First-principles data

Calculations on the Ba-Sr-Au-Bi compound BaSrAuBi (space group F-43m) with r²SCAN+rVV10 yield a specific heat c_v at 298 K of 0.156 J g⁻¹ K⁻¹.
With r²SCAN, we obtain for Zn3Sn2O7 (space group Cmc21) a root-mean-square displacement of oxygen atoms along a at 298 K of 0.089 Å, a b-axis RMS displacement of O at 298 K of 0.079 Å and a u_rms,∥c(O, 298 K) of 0.081 Å.
Calculations on Ba2Co(OH)6 (space group P2_1/c) with r²SCAN+U yield an average self-force constant of Ba of 112 N/m, an average self-force constant of Co of 165 N/m, an average self-force constant of O of 330 N/m and an average self-force constant of H of 275 N/m.
Calculations on negative charge carriers (e⁻) in IrGeP (space group Pmn2_1) with HSE06 + SOC yield a Seebeck coefficient α for a doping density of 1e+18/cm³ at 300 K of -478 uV/K, a Seebeck coefficient α for a doping density of 1e+19/cm³ at 300 K of -286 uV/K, a Seebeck coefficient α for a doping density of 1e+20/cm³ at 300 K of -135 uV/K and a Seebeck coefficient α for a doping density of 1e+21/cm³ at 300 K of -37 uV/K.
With r²SCAN + SOC, we obtain for negative charge carriers (e⁻) in IrSbP (space group P2_1/c) (remark: The undoped crystal's own electrons and holes change the coefficient by 10 μV/K or more up to 10¹⁸ per cm³ at 900 K, and the second set's often at heavier doping and lower temperature too. Those values hang on the gap, and on giving electrons and holes the same relaxation time. r2SCAN usually makes a gap too narrow. HSE06 gives these bands a gap of 1.39 eV) a Seebeck coefficient α for a doping density of 1e+18/cm³ at 300 K of -612 uV/K, a Seebeck coefficient α for a doping density of 1e+19/cm³ at 300 K of -415 uV/K, a Seebeck coefficient α for a doping density of 1e+20/cm³ at 300 K of -225 uV/K and a Seebeck coefficient α for a doping density of 1e+21/cm³ at 300 K of -95 uV/K.
With r²SCAN, we obtain for gallogermanate iodide sodalite (Na4Ga3Ge3O12I) a low-frequency dielectric constant of 6.0.
With r²SCAN+U, we obtain for the zinc vanadium oxide Zn2VO4 (space group C2/m) a maximum phonon wavenumber of 748 cm-1, a maximum ω_LO(Γ) of 748 cm-1, a mean phonon frequency of 343 cm-1, a Θ_D from the first moment of the phonon DOS of 658 K, a widest gap in the phonon density of states of 0 cm-1 and a zero-point energy correction of 63.8 meV/atom.
Calculations on negative charge carriers (e⁻) in barium bismuth aluminum oxide Ba2BiAlO6 (space group Fm-3m) with HSE06 + SOC yield a Seebeck coefficient α for a doping density of 1e+18/cm³ at 600 K of -370 uV/K, a Seebeck coefficient α for a doping density of 1e+19/cm³ at 600 K of -184 uV/K and a Seebeck coefficient α for a doping density of 1e+20/cm³ at 600 K of -59 uV/K.
Calculations on Ca2SiO4 (space group P2_1/c) with r²SCAN yield a single-axis rms displacement u_rms (Ca, 0 K) of 0.047 Å, a single-axis rms displacement u_rms (Si, 0 K) of 0.042 Å and a single-axis rms displacement u_rms (O, 0 K) of 0.058 Å.
Calculations on negative charge carriers (e⁻) in monoclinic SrNb2O6 with HSE06 + SOC yield a Seebeck coefficient α for a doping density of 1e+18/cm³ at 900 K of -760 uV/K, a Seebeck coefficient α for a doping density of 1e+19/cm³ at 900 K of -561 uV/K, a Seebeck coefficient α for a doping density of 1e+20/cm³ at 900 K of -364 uV/K and a Seebeck coefficient α for a doping density of 1e+21/cm³ at 900 K of -173 uV/K.
Calculations on hole carriers in Mg3TeSe2 (space group Cc) with HSE06 + SOC yield a maximum power factor per unit relaxation time (PF/τ) at 300 K of 9.2 ×10¹⁰ W/(m K² s), a maximum power factor per unit relaxation time (PF/τ) at 600 K of 18 ×10¹⁰ W/(m K² s) and a maximum power factor per unit relaxation time (PF/τ) at 900 K of 21 ×10¹⁰ W/(m K² s).
Calculations on Zr2TeS3 (space group C2/m) (at a temperature of 300 K) with r²SCAN+rVV10 yield a lattice thermal conductivity κ_L of 5.4 W/mK, a lattice thermal conductivity κ_pure of isotopically pure material of 5.4 W/mK, a lattice thermal conductivity at a grain size of 100 nm of 3.2 W/mK, a thermal diffusivity due to phonons of 3.6 mm²/s, a C_V per unit volume of 1.50 MJ/(m³ K) and an anharmonic linewidth/frequency (heat-capacity-weighted, %) of 2.6.
Calculations on the zinc nickel oxide Zn2Ni3O8 (space group P6_3mc) with r²SCAN+U yield a Zn-projected ⟨ω_ph⟩ of 193 cm-1, a Ni-projected ⟨ω_ph⟩ of 364 cm-1 and an O-projected ⟨ω_ph⟩ of 499 cm-1.
Calculations on the potassium magnesium arsenide KMgAs (space group P4/nmm) with r²SCAN+rVV10 yield a ΔH_f of -0.85 eV/atom.
With r²SCAN+rVV10, we obtain for the potassium tin bromide K2SnBr6 (space group P4/mnc) a percentage lattice strain Δa/a at 1% volume dilatation of 0.39 and a Δc/c_0 in percent at a ΔV/V_0 of 1% of 0.23.
With r²SCAN, we obtain for rutile GeO2 (at a temperature of 600 K) a lattice thermal conductivity κ_L of 20 W/mK, a lattice thermal conductivity κ_pure of isotopically pure material of 21 W/mK, a lattice thermal conductivity at a grain size of 100 nm of 14 W/mK, a thermal diffusivity due to phonons of 5.1 mm²/s, a C_V per unit volume of 3.97 MJ/(m³ K) and an anharmonic linewidth/frequency (heat-capacity-weighted, %) of 2.1.
With r²SCAN and PBEsol+U, we obtain for Sr2Cu2CoO2S2 (space group I4/mmm) a highest infrared-active longitudinal optical mode frequency of 579 cm-1.
Calculations on C6H12MnN8O2 (space group C2/c) with r²SCAN+rVV10 yield a Mn-projected ⟨ω_ph⟩ of 177 cm-1, a C-projected ⟨ω_ph⟩ of 834 cm-1, an O-projected ⟨ω_ph⟩ of 392 cm-1, a N-projected ⟨ω_ph⟩ of 651 cm-1 and a H-projected ⟨ω_ph⟩ of 1633 cm-1.
With r²SCAN, we obtain for TmCoIn5 (space group P4/mmm) a single-axis rms displacement u_rms (Tm, 298 K) of 0.081 Å, a single-axis rms displacement u_rms (Co, 298 K) of 0.087 Å and a single-axis rms displacement u_rms (In, 298 K) of 0.093 Å.
With r²SCAN, we obtain for hexagonal Li3Sb a highest infrared-active longitudinal optical mode frequency of 410 cm-1.
With r²SCAN, we obtain for CrRh2Te4 (space group C2/m) a Cr-projected ⟨ω_ph⟩ of 163 cm-1, a Rh-projected ⟨ω_ph⟩ of 151 cm-1 and a Te-projected ⟨ω_ph⟩ of 121 cm-1.
With r²SCAN, we obtain for the cadmium gold fluoride CdAu2F8 (space group P4/mcc) a single-axis rms displacement u_rms (Cd, 298 K) of 0.103 Å, a single-axis rms displacement u_rms (Au, 298 K) of 0.102 Å and a single-axis rms displacement u_rms (F, 298 K) of 0.141 Å.
Calculations on alpha-LiNH2 with r²SCAN yield a high-frequency dielectric constant of 2.60, an ionic permittivity of 3.65, a refractive index n of 1.61, a birefringence magnitude of 0.012, a normal-incidence reflectivity from ε_∞ of 0.055 and an α_el of 2.60 Å³ per formula unit.
With r²SCAN, we obtain for SrMgNiH4 (space group P213) a dimensionless Fröhlich coupling strength for electrons of 2.67, a conduction-band polaron binding energy of 95 meV, an electron polaron mass of 3.0 mₑ, a Fröhlich polaron coupling constant for holes of 3.32, an E_bind of the hole polaron of 119 meV and a polaron-renormalised hole mass of 5.0 mₑ.